Relaxed structures from a DFT study of these cases:
- an O vacancy with added H near the interface of SiO2 on Si0.75Ge0.25(001) strained to Si
- an O vacancy near the interface of SiO2 on Si0.75Ge0.25(001) strained to Si

They can include metastable forms and reference structures, such as a clean host or a free molecule. Learned potentials proposed many of the starting structures, and made any amorphous part.

A periodic cell (Ge20H7O68Si113, charge -1), relaxed in r2SCAN:
208
Lattice="10.8886 0 0 0 10.8886 0 0.5327 0.1803 30.2467" pbc="T T T"
O 2.844 8.223 0.203
O 8.373 2.744 0.295
Si 1.299 1.273 0.74
Si 4.399 4.157 0.692
Si 1.689 7.133 0.655
Si 3.955 9.352 0.676
Si 7.266 1.632 0.814
Si 7.476 7.396 0.768
Si 9.161 9.13 0.753
Si 9.509 3.785 0.89
Si 2.818 5.439 1.907
Si 2.84 0.054 2.019
Si 8.355 5.544 1.976
Si 0.106 8.235 1.996
Si 5.604 8.214 1.96
Si 5.695 2.815 2.1
Si 8.298 10.87 2.106
Si 0.07 2.585 2.233
Si 4.223 6.797 3.291
Si 4.233 1.425 3.354
Si 1.512 4.072 3.353
Si 7.027 4.185 3.424
Si 9.716 6.825 3.395
Si 1.48 9.569 3.381
Si 6.867 9.563 3.422
Si 9.615 1.272 3.556
Si 2.888 2.768 4.737
Si 2.879 8.18 4.678
Si 8.306 8.197 4.722
Si 8.317 2.764 4.799
Ge 0.14 5.413 4.777
Ge 5.548 5.463 4.768
Ge 5.517 10.914 4.803
Ge 0.126 10.82 4.876
Ge 1.541 6.832 6.143
Ge 1.526 1.401 6.168
Ge 6.935 1.412 6.189
Si 4.202 4.085 6.172
Si 9.666 4.062 6.198
Ge 6.954 6.854 6.163
Si 4.161 9.507 6.157
Si 9.611 9.473 6.212
Si 8.3 5.429 7.529
Si 11 8.142 7.542
Si 5.543 8.195 7.541
Si 2.844 10.871 7.542
Si 11.015 2.723 7.569
Si 5.545 2.751 7.559
Si 2.869 5.44 7.55
Si 8.29 10.88 7.556
Si 4.181 1.376 8.88
Si 9.636 1.361 8.919
Si 1.513 4.061 8.903
Si 6.946 4.076 8.898
Si 4.202 6.824 8.912
Si 9.643 6.784 8.891
Si 1.474 9.504 8.886
Si 6.914 9.53 8.906
Si 8.285 8.15 10.229
Si 2.872 2.724 10.279
Si 8.29 2.734 10.282
Ge 5.561 5.419 10.285
Ge 10.987 5.385 10.27
Si 2.838 8.185 10.267
Ge 10.985 10.84 10.292
Ge 5.515 10.899 10.274
Si 9.59 9.458 11.65
Ge 1.517 1.348 11.678
Ge 6.887 1.407 11.695
Si 9.64 4.04 11.699
Si 4.213 4.051 11.695
Ge 1.498 6.774 11.659
Ge 6.959 6.806 11.693
Si 4.147 9.549 11.671
Si 11.011 2.687 13.041
Si 2.882 5.409 13.049
Si 10.926 8.075 13.001
Si 5.522 8.203 12.977
Si 8.218 10.818 12.978
Si 8.312 5.397 13.087
Si 2.837 10.873 13.126
Si 5.529 2.757 13.157
Si 9.587 1.273 14.273
Si 1.403 9.398 14.314
Si 1.531 4.023 14.38
Si 4.213 6.867 14.353
Si 6.858 9.502 14.374
Si 4.17 1.382 14.538
Si 6.96 4.105 14.508
Si 9.63 6.76 14.476
Si 10.877 10.708 15.585
Si 8.353 2.628 15.737
Si 2.773 8.132 15.725
Si 8.242 8.194 15.736
Ge 11.069 5.364 15.794
Ge 5.707 5.714 15.792
Si 3.002 2.935 15.903
Ge 5.553 10.854 15.864
O 1.074 0.797 16.328
Si 10.102 3.56 16.987
Si 4.162 4.565 17.045
Si 7.258 1.079 17.116
Si 1.766 6.528 17.123
Si 3.949 9.58 17.113
Si 9.387 9.693 17.065
Si 0.825 1.942 17.448
O 2.327 2.572 17.412
Ge 6.869 7.174 17.378
O 2.988 5.562 17.635
O 8.346 10.844 17.62
H 3.028 10.534 17.789
O 4.954 3.884 18.287
O 6.677 1.86 18.418
H 9.813 3.957 18.377
O 1.021 7.114 18.443
O 9.945 8.89 18.379
Si 5.346 8.558 18.644
O 7.574 4.318 18.689
O 0.346 1.193 18.796
Si 6.308 3.335 18.973
Si 7.905 5.884 19.082
O 9.473 6.371 19.189
Si 10.55 7.602 19.168
O 5.992 9.856 19.439
O 4.767 7.572 19.818
Si 10.984 1.229 20.395
O 5.962 3.189 20.531
O 7.213 5.996 20.517
O 10.976 8.093 20.646
O 9.396 1.237 20.773
O 4.702 0.89 20.892
O 0.795 2.58 20.908
Si 5.67 10.489 20.911
O 0.705 10.727 20.984
O 3.366 3.091 21.152
Si 4.81 2.433 21.386
Si 4.624 7.756 21.44
O 7.055 11.002 21.543
O 1.657 5.005 21.636
Si 10.889 9.397 21.614
Si 1.896 3.39 21.77
O 3.106 7.325 21.809
O 4.916 9.327 21.756
O 9.307 9.716 21.788
Si 8.616 0.288 21.853
Si 7.102 6.1 22.15
O 5.683 6.891 22.298
H 8.337 6.783 22.496
Si 2.353 6.12 22.594
O 5.287 2.58 22.921
O 7.004 4.632 22.858
O 0.691 9.111 23.03
O 8.793 0.922 23.318
O 1.71 2.829 23.271
O 3.518 5.306 23.376
O 1.292 6.68 23.663
Si 6.255 3.549 23.803
H 2.103 3.285 24.022
Si 0.495 7.994 24.204
O 9.844 7.692 24.419
O 7.258 2.588 24.623
Si 8.133 1.232 24.758
O 5.359 4.327 24.903
Si 3.986 5.162 24.908
Si 8.353 7.259 25.08
O 7.252 10.843 25.239
O 2.787 4.28 25.577
O 4.158 6.612 25.576
O 1.208 8.524 25.555
O 9.347 1.534 25.782
O 8.873 5.871 25.928
H 2.681 10.552 25.91
O 5.567 8.88 26.047
O 8.187 8.51 26.261
Si 7.015 9.609 26.292
O 0.757 2.776 26.385
Si 2.078 9.402 26.593
Si 4.613 7.725 26.664
Si 10.179 2.302 26.922
Si 2.017 3.666 26.854
O 3.264 8.453 27.205
O 9.396 3.643 27.389
Si 8.978 5.229 27.373
O 3.055 2.716 27.65
O 5.217 4.244 27.708
O 1.57 4.897 27.791
O 5.386 6.909 27.849
O 1.121 9.962 27.785
O 6.943 10.324 27.755
O 5.311 1.532 28.022
O 10.414 1.22 28.12
O 7.565 5.349 28.156
O 10.102 6.061 28.232
Si 4.515 2.905 28.303
Si 5.992 5.511 28.392
Si 6.12 0.344 28.78
Si 11.063 10.783 28.799
Si 0.597 5.564 28.887
O 9.94 9.785 29.43
O 1.433 6.765 29.574
H 7.711 7.348 29.585
O 5.086 10.287 29.602
O 7.168 1.072 29.764
O 4.396 3.178 29.901
H 2.357 2.425 30.03
O 11.089 4.431 29.974
O 5.731 5.432 30.005
O 1.01 0.337 30.115

A periodic cell (Ge20H7O68Si113, charge +1), relaxed in r2SCAN:
208
Lattice="10.8886 0 0 0 10.8886 0 0.5327 0.1803 30.2467" pbc="T T T"
O 2.807 8.214 0.131
O 8.319 2.729 0.238
Si 4.393 4.135 0.642
Si 1.647 7.125 0.59
Si 3.93 9.332 0.622
Si 1.282 1.295 0.71
Si 7.244 1.584 0.761
Si 9.433 3.798 0.831
Si 7.448 7.394 0.764
Si 9.133 9.119 0.753
Si 2.803 5.438 1.842
Si 5.575 8.222 1.94
Si 2.829 0.057 1.965
Si 8.32 5.542 1.969
Si 0.092 8.224 1.966
Si 5.678 2.788 2.051
Si 8.285 10.87 2.094
Si 0.047 2.632 2.168
Si 4.214 1.421 3.324
Si 1.498 4.092 3.317
Si 4.2 6.796 3.257
Si 1.47 9.574 3.34
Si 6.997 4.169 3.397
Si 9.7 6.824 3.376
Si 6.847 9.57 3.407
Si 9.613 1.3 3.512
Si 2.875 2.78 4.707
Ge 5.532 5.467 4.741
Si 2.87 8.193 4.653
Si 8.296 8.208 4.707
Ge 5.508 0.043 4.79
Si 8.312 2.776 4.778
Ge 0.14 5.431 4.761
Ge 0.125 10.844 4.836
Ge 1.521 1.416 6.148
Ge 1.538 6.855 6.13
Ge 6.946 6.86 6.142
Si 4.155 9.52 6.14
Ge 6.933 1.43 6.175
Si 4.191 4.098 6.154
Si 9.663 4.079 6.179
Si 9.611 9.498 6.186
Si 5.551 2.779 7.548
Si 2.873 5.467 7.54
Si 8.305 5.451 7.52
Si 5.547 8.214 7.527
Si 11.006 8.176 7.53
Si 2.846 10.895 7.531
Si 8.296 10.907 7.545
Si 11.018 2.746 7.557
Si 4.188 1.402 8.871
Si 9.642 1.39 8.917
Si 1.518 4.089 8.893
Si 6.952 4.105 8.9
Si 9.655 6.813 8.88
Si 4.209 6.85 8.91
Si 1.48 9.536 8.888
Si 6.92 9.555 8.894
Si 8.301 8.185 10.221
Si 2.886 2.76 10.273
Si 8.305 2.768 10.292
Ge 11.008 5.425 10.269
Ge 5.577 5.459 10.294
Si 2.856 8.222 10.274
Ge 5.529 10.932 10.269
Ge 10.999 10.882 10.299
Ge 1.538 1.393 11.685
Ge 6.897 1.436 11.702
Si 4.224 4.087 11.698
Si 9.663 4.085 11.704
Ge 1.521 6.812 11.671
Ge 6.983 6.853 11.699
Si 9.601 9.494 11.65
Si 4.171 9.59 11.683
Si 10.948 8.124 13.007
Si 5.565 8.262 12.998
Si 8.231 10.849 12.991
Si 11.044 2.743 13.054
Si 2.917 5.453 13.07
Si 8.344 5.453 13.097
Si 2.866 10.926 13.139
Si 5.543 2.798 13.166
Si 9.611 1.313 14.26
Si 1.427 9.451 14.318
Si 1.563 4.08 14.415
Si 4.273 6.914 14.37
Si 6.883 9.556 14.435
Si 6.989 4.151 14.502
Si 9.661 6.819 14.499
Si 4.192 1.437 14.571
Si 10.91 10.778 15.586
Si 8.378 2.674 15.717
Si 2.813 8.181 15.708
Ge 11.101 5.435 15.829
Ge 5.774 5.755 15.831
Si 8.297 8.256 15.795
Ge 5.584 10.938 15.928
Si 3.035 2.995 15.95
O 1.096 0.909 16.296
Si 10.09 3.636 16.988
Si 4.216 4.627 17.082
Si 1.829 6.597 17.13
Si 3.965 9.619 17.12
Si 9.434 9.791 17.102
Si 7.306 1.185 17.173
Si 0.826 2.024 17.439
O 2.332 2.646 17.458
Ge 6.949 7.211 17.469
O 3.046 5.634 17.669
O 8.38 10.931 17.674
H 3.045 10.532 17.856
O 5.036 4.007 18.353
H 9.681 3.996 18.36
O 10.01 9.002 18.43
O 6.818 2.029 18.496
O 1.133 7.246 18.459
Si 5.374 8.579 18.623
O 0.331 1.213 18.757
Si 6.339 3.445 19.107
O 7.573 4.51 19.155
O 9.619 6.46 19.229
Si 10.663 7.719 19.175
Si 8.041 6.064 19.319
O 5.971 9.881 19.463
O 4.856 7.551 19.828
Si 10.943 1.285 20.338
O 5.871 3.224 20.635
O 9.355 1.237 20.722
O 11.066 8.19 20.677
O 0.693 2.668 20.846
Si 5.667 10.485 20.933
O 4.685 0.874 20.967
O 7.753 6.346 20.964
O 0.722 10.841 21
O 3.276 3.036 21.247
Si 4.592 7.772 21.406
Si 4.736 2.416 21.451
O 1.614 5.033 21.595
Si 10.95 9.498 21.618
O 7.058 10.958 21.578
Si 8.615 0.317 21.839
Si 1.786 3.408 21.762
O 3.086 7.328 21.761
O 4.94 9.301 21.796
O 9.367 9.769 21.88
Si 6.963 6.053 22.304
O 5.581 6.827 22.331
Si 2.353 6.112 22.539
O 7.017 4.601 22.947
O 5.23 2.569 22.996
O 0.789 9.205 23.031
O 8.746 1.031 23.278
O 1.487 2.896 23.262
O 3.495 5.276 23.33
O 1.349 6.715 23.65
H 7.726 6.896 23.636
Si 6.19 3.507 23.885
H 1.929 3.293 24.02
Si 0.633 8.065 24.152
O 9.939 7.701 24.286
Si 8.099 1.231 24.734
O 7.21 2.591 24.718
O 5.327 4.397 24.913
Si 3.896 5.146 24.884
Si 8.613 7.233 24.997
O 7.176 10.82 25.109
O 2.719 4.237 25.527
O 4.026 6.611 25.533
O 1.165 8.552 25.576
O 8.697 5.813 25.723
O 9.316 1.43 25.77
O 7.916 8.395 25.835
O 5.414 8.854 25.932
H 2.686 10.547 25.926
Si 6.836 9.611 26.137
O 0.731 2.729 26.39
Si 4.502 7.695 26.644
Si 2.045 9.432 26.63
Si 2.015 3.6 26.844
Si 10.142 2.25 26.89
O 9.308 3.617 27.204
Si 8.943 5.189 27.238
O 3.191 8.434 27.235
O 3.103 2.65 27.556
O 5.261 4.189 27.642
O 6.913 10.225 27.626
O 5.361 6.872 27.749
O 1.617 4.828 27.803
O 1.061 10.006 27.77
O 10.166 6.051 27.877
O 5.356 1.479 27.962
O 7.564 5.413 28.024
O 10.336 1.227 28.128
Si 4.549 2.851 28.251
Si 5.981 5.483 28.33
Si 6.14 0.269 28.722
Si 0.562 5.571 28.777
Si 11.002 10.796 28.822
O 9.894 9.768 29.411
O 1.352 6.779 29.495
O 5.097 10.211 29.516
H 7.702 7.344 29.571
O 7.217 0.967 29.688
O 4.402 3.152 29.833
O 10.874 4.491 29.815
H 2.326 2.407 29.948
O 5.745 5.398 29.93
O 0.952 0.353 30.118

A periodic cell (Ge20H7O68Si113, charge -1), relaxed in r2SCAN:
208
Lattice="10.8886 0 0 0 10.8886 0 0.5327 0.1803 30.2467" pbc="T T T"
O 2.859 8.184 0.201
O 8.418 2.702 0.273
Si 4.39 4.145 0.706
Si 1.706 7.094 0.665
Si 9.17 9.092 0.734
Si 3.968 9.315 0.68
Si 1.299 1.229 0.765
Si 7.286 1.602 0.772
Si 7.492 7.348 0.754
Si 9.564 3.714 0.91
Si 2.825 5.417 1.936
Si 8.393 5.499 1.953
Si 0.115 8.207 1.985
Si 5.622 8.176 1.955
Si 2.85 10.898 2.025
Si 5.717 2.789 2.072
Si 8.302 10.836 2.083
Si 0.091 2.528 2.284
Si 4.247 1.404 3.337
Si 4.239 6.774 3.3
Si 1.522 4.045 3.374
Si 7.051 4.153 3.404
Si 9.728 6.798 3.385
Si 1.489 9.532 3.384
Si 6.878 9.538 3.412
Si 9.609 1.221 3.568
Si 2.912 2.744 4.738
Si 2.893 8.156 4.683
Si 8.321 8.175 4.712
Si 8.326 2.737 4.795
Ge 0.149 5.395 4.781
Ge 5.574 5.434 4.758
Ge 5.529 10.894 4.792
Ge 0.136 10.784 4.881
Ge 1.553 6.814 6.146
Ge 1.537 1.381 6.162
Ge 6.942 1.393 6.186
Si 9.673 4.043 6.194
Si 4.223 4.066 6.17
Ge 6.969 6.835 6.156
Si 9.621 9.444 6.216
Si 4.171 9.493 6.153
Si 2.888 5.425 7.546
Si 8.315 5.415 7.527
Si 11.015 8.125 7.545
Si 5.557 8.182 7.532
Si 2.857 10.857 7.54
Si 0.14 2.711 7.562
Si 5.561 2.738 7.561
Si 8.303 10.866 7.551
Si 4.192 1.367 8.877
Si 9.648 1.354 8.913
Si 1.527 4.051 8.895
Si 6.96 4.068 8.899
Si 4.215 6.817 8.907
Si 9.659 6.771 8.89
Si 1.487 9.496 8.886
Si 6.926 9.52 8.899
Si 8.301 8.145 10.219
Si 2.886 2.72 10.272
Si 8.307 2.73 10.282
Ge 5.577 5.419 10.283
Ge 11.009 5.38 10.268
Si 2.855 8.182 10.265
Ge 10.999 10.84 10.288
Ge 5.529 10.893 10.267
Si 9.599 9.459 11.639
Ge 1.531 1.353 11.674
Ge 6.897 1.405 11.692
Si 9.656 4.043 11.696
Si 4.222 4.052 11.686
Ge 1.515 6.777 11.66
Ge 6.977 6.812 11.688
Si 4.162 9.551 11.67
Si 11.031 2.699 13.037
Si 2.905 5.414 13.049
Si 10.937 8.086 12.991
Si 5.547 8.215 12.976
Si 8.228 10.815 12.972
Si 5.537 2.765 13.148
Si 8.332 5.408 13.082
Si 2.855 10.883 13.12
Si 9.6 1.279 14.25
Si 4.25 6.872 14.347
Si 1.415 9.414 14.301
Si 1.546 4.041 14.383
Si 6.87 9.516 14.389
Si 4.179 1.4 14.537
Si 6.971 4.117 14.491
Si 9.643 6.783 14.472
Si 10.892 10.732 15.57
Si 8.362 2.638 15.704
Si 2.799 8.145 15.689
Ge 11.086 5.399 15.79
Ge 5.745 5.726 15.805
Si 8.257 8.208 15.751
Si 3.015 2.954 15.908
Ge 5.569 10.89 15.873
O 1.076 0.841 16.309
Si 10.088 3.601 16.953
Si 4.191 4.58 17.044
Si 7.28 1.122 17.127
Si 1.807 6.556 17.1
Si 3.952 9.599 17.083
Si 9.403 9.729 17.055
Si 0.811 1.992 17.419
O 2.321 2.605 17.414
Ge 6.905 7.183 17.421
O 3.017 5.583 17.625
O 8.358 10.874 17.621
H 3.023 10.536 17.775
O 4.987 3.92 18.299
H 9.728 3.961 18.335
O 6.748 1.934 18.436
O 1.096 7.191 18.417
O 9.982 8.936 18.366
Si 5.342 8.571 18.605
O 11.174 1.256 18.755
O 7.56 4.41 18.914
Si 6.313 3.374 19.034
O 9.568 6.385 19.101
Si 10.607 7.643 19.127
Si 7.982 5.97 19.195
O 5.953 9.871 19.426
O 4.763 7.554 19.761
Si 10.928 1.265 20.351
O 5.896 3.176 20.567
O 10.992 8.114 20.62
O 9.344 1.241 20.747
O 7.577 6.23 20.735
O 4.665 0.866 20.928
O 0.727 2.61 20.896
Si 5.638 10.467 20.911
O 0.682 10.764 20.895
O 3.303 3.069 21.183
Si 4.748 2.413 21.416
Si 4.566 7.724 21.372
O 7.032 10.956 21.542
Si 10.903 9.435 21.557
O 1.589 4.998 21.688
O 3.051 7.289 21.723
O 4.893 9.278 21.732
Si 8.591 0.282 21.838
Si 1.828 3.381 21.79
O 9.323 9.729 21.787
O 5.563 6.79 22.222
Si 7.048 6.136 22.271
Si 2.334 6.123 22.594
O 6.955 4.614 22.84
O 0.779 9.191 22.935
O 5.229 2.565 22.953
H 7.94 6.914 23.127
O 8.747 0.938 23.295
O 1.632 2.794 23.278
O 3.487 5.303 23.384
O 1.357 6.776 23.687
Si 6.207 3.545 23.807
H 2.03 3.229 24.039
Si 0.712 8.18 24.198
O 7.243 2.621 24.621
O 10.087 7.929 24.638
Si 8.075 1.237 24.731
O 5.333 4.349 24.906
Si 3.932 5.142 24.922
O 7.114 10.889 25.162
O 1.594 8.839 25.373
O 2.749 4.227 25.571
O 4.086 6.583 25.613
O 9.284 1.464 25.777
O 5.478 8.856 25.967
O 9.006 6.085 26.144
O 8.029 8.55 26.054
Si 9.49 7.744 26.205
Si 6.894 9.645 26.201
H 2.992 10.725 26.249
O 0.72 2.709 26.338
Si 4.583 7.704 26.678
Si 2.247 9.535 26.674
Si 1.945 3.631 26.841
Si 10.141 2.249 26.891
O 9.37 3.61 27.311
O 3.285 8.44 27.311
Si 8.963 5.184 27.468
O 2.964 2.709 27.693
O 5.092 4.251 27.706
O 1.432 4.879 27.721
O 6.844 10.332 27.677
O 5.424 6.902 27.82
O 1.157 10.008 27.779
O 5.244 1.535 28.04
O 10.378 1.196 28.109
O 7.487 5.208 28.117
Si 4.434 2.9 28.326
Si 5.938 5.476 28.381
O 9.984 5.871 28.55
Si 6.087 0.345 28.761
Si 11.053 10.772 28.794
Si 0.596 5.469 28.968
O 9.942 9.753 29.411
O 1.466 6.678 29.592
H 7.697 7.298 29.577
O 5.094 10.273 29.614
O 7.182 1.063 29.705
O 4.357 3.174 29.922
O 5.69 5.425 29.994
O 0.968 0.334 30.128
H 2.367 2.378 30.066
O 11.252 4.292 30.057

A periodic cell (Ge20H7O68Si113, charge +1), relaxed in r2SCAN:
208
Lattice="10.8886 0 0 0 10.8886 0 0.5327 0.1803 30.2467" pbc="T T T"
O 2.787 8.188 0.102
O 8.301 2.705 0.221
Si 4.392 4.116 0.629
Si 1.622 7.097 0.557
Si 3.912 9.298 0.611
Si 1.277 1.266 0.703
Si 7.232 1.557 0.746
Si 9.125 9.093 0.74
Si 9.412 3.784 0.805
Si 7.438 7.368 0.757
Si 2.793 5.418 1.821
Si 5.562 8.197 1.931
Si 2.822 0.028 1.96
Si 5.669 2.764 2.042
Si 8.309 5.517 1.968
Si 0.083 8.196 1.954
Si 10.925 2.618 2.141
Si 8.277 10.847 2.08
Si 4.188 6.771 3.249
Si 4.208 1.396 3.32
Si 1.492 4.069 3.303
Si 1.462 9.545 3.335
Si 6.989 4.142 3.395
Si 9.694 6.8 3.373
Si 6.841 9.546 3.399
Si 9.607 1.284 3.496
Si 2.869 2.758 4.702
Ge 5.523 5.444 4.738
Si 2.864 8.17 4.653
Si 8.291 8.185 4.706
Si 8.309 2.753 4.776
Ge 0.139 5.408 4.758
Ge 0.118 10.825 4.827
Ge 5.507 10.909 4.789
Ge 1.516 1.393 6.148
Ge 1.535 6.831 6.134
Ge 6.941 6.836 6.144
Si 4.153 9.497 6.143
Ge 6.932 1.407 6.178
Si 4.186 4.074 6.155
Si 9.662 4.056 6.18
Si 9.609 9.479 6.186
Si 2.872 5.445 7.547
Si 8.305 5.429 7.525
Si 5.546 8.192 7.534
Si 11.006 8.157 7.534
Si 2.845 10.874 7.536
Si 11.018 2.724 7.562
Si 5.551 2.758 7.553
Si 8.297 10.885 7.552
Si 4.19 1.381 8.879
Si 9.644 1.369 8.928
Si 1.519 4.067 8.904
Si 6.954 4.083 8.911
Si 4.211 6.828 8.922
Si 9.656 6.792 8.889
Si 1.482 9.514 8.899
Si 6.922 9.533 8.904
Si 8.305 8.164 10.235
Si 2.891 2.74 10.285
Si 8.309 2.748 10.308
Ge 5.582 5.439 10.311
Ge 11.013 5.406 10.283
Si 2.86 8.203 10.289
Ge 5.532 10.912 10.282
Ge 11.003 10.861 10.314
Ge 1.546 1.372 11.701
Ge 6.901 1.414 11.722
Si 4.23 4.064 11.718
Si 9.669 4.067 11.722
Ge 1.527 6.792 11.691
Ge 6.989 6.835 11.718
Si 9.606 9.471 11.669
Si 4.178 9.569 11.703
Si 10.956 8.106 13.032
Si 5.574 8.245 13.025
Si 8.233 10.823 13.013
Si 11.056 2.725 13.072
Si 2.929 5.437 13.094
Si 8.353 5.437 13.119
Si 5.551 2.778 13.191
Si 2.876 10.908 13.162
Si 9.621 1.291 14.27
Si 1.441 9.431 14.345
Si 1.577 4.062 14.439
Si 4.29 6.894 14.403
Si 6.997 4.138 14.527
Si 9.669 6.803 14.529
Si 6.891 9.535 14.474
Si 4.203 1.415 14.604
Si 10.92 10.762 15.606
Si 8.393 2.653 15.726
Si 2.827 8.161 15.74
Si 8.305 8.233 15.84
Ge 11.112 5.414 15.854
Ge 5.801 5.748 15.875
Si 3.053 2.983 15.98
Ge 5.592 10.915 15.975
O 1.1 0.91 16.3
Si 10.091 3.62 17.014
Si 4.24 4.615 17.119
Si 9.448 9.779 17.131
Si 7.325 1.182 17.201
Si 1.84 6.576 17.159
Si 3.977 9.583 17.173
Si 0.836 2.01 17.46
O 2.34 2.633 17.481
Ge 6.984 7.189 17.55
O 3.06 5.617 17.699
O 8.398 10.924 17.701
H 3.044 10.5 17.889
O 5.071 4.014 18.392
H 9.649 3.989 18.373
O 6.866 2.055 18.514
O 1.14 7.225 18.485
O 10.025 8.989 18.459
Si 5.399 8.556 18.689
O 0.359 1.174 18.772
Si 6.369 3.452 19.16
Si 10.68 7.711 19.214
O 7.591 4.526 19.272
O 9.637 6.46 19.31
Si 8.054 6.079 19.474
O 5.971 9.891 19.496
O 4.953 7.531 19.924
Si 10.958 1.294 20.348
O 9.368 1.257 20.719
O 5.877 3.177 20.666
O 11.108 8.212 20.702
O 0.697 2.697 20.812
O 4.654 0.857 21.006
Si 5.668 10.495 20.965
O 7.809 6.384 21.105
O 0.727 10.869 21.062
O 3.274 3.032 21.269
Si 4.728 2.402 21.479
O 1.644 5.064 21.55
Si 4.694 7.76 21.508
O 7.058 0.128 21.583
Si 10.947 9.512 21.642
Si 1.781 3.437 21.74
Si 8.62 0.337 21.825
O 3.166 7.336 21.822
O 4.993 9.313 21.859
O 9.354 9.778 21.857
Si 2.384 6.113 22.527
O 5.677 6.881 22.482
Si 7.122 6.168 22.553
O 5.221 2.56 23.024
O 7.026 4.606 22.986
O 0.731 9.198 23.082
O 1.423 2.949 23.237
O 8.773 1.029 23.278
O 3.49 5.23 23.32
O 1.354 6.696 23.632
Si 6.199 3.514 23.884
H 1.898 3.3 23.998
Si 0.57 8 24.141
O 9.88 7.595 24.228
Si 8.467 6.928 24.561
Si 8.097 1.225 24.716
O 7.202 2.569 24.729
O 5.32 4.371 24.936
Si 3.883 5.095 24.871
O 7.176 10.784 25.063
O 2.703 4.185 25.51
O 3.971 6.564 25.527
O 8.626 5.727 25.627
O 1.042 8.467 25.607
O 9.292 1.369 25.79
O 7.992 8.365 25.81
O 5.471 8.736 25.847
H 2.558 10.496 25.783
Si 6.792 9.614 26.096
H 8.851 8.572 26.217
O 0.709 2.691 26.383
Si 4.481 7.649 26.604
Si 1.982 9.398 26.567
Si 1.993 3.567 26.83
Si 10.12 2.222 26.888
O 3.201 8.47 27.149
O 9.28 3.589 27.173
Si 8.911 5.165 27.154
O 3.08 2.625 27.558
O 5.244 4.162 27.632
O 6.874 10.196 27.589
O 5.32 6.848 27.738
O 1.048 9.999 27.739
O 1.589 4.804 27.776
O 10.142 6.034 27.784
O 5.333 1.451 27.95
O 7.544 5.417 27.959
O 10.322 1.21 28.137
Si 4.529 2.829 28.244
Si 5.968 5.46 28.306
Si 6.117 0.247 28.715
Si 0.52 5.562 28.725
Si 11 10.776 28.814
O 9.892 9.735 29.387
O 1.315 6.766 29.455
O 5.088 10.175 29.501
H 7.697 7.312 29.564
O 7.212 0.935 29.664
O 4.397 3.127 29.826
O 10.811 4.498 29.768
H 2.323 2.368 29.932
O 5.753 5.368 29.908
O 0.953 0.317 30.11
